DFT results

## rhombohedral RbCd₄As₃ in R3̄m
r2SCAN results
magnetic moment: 0.0 μB/atom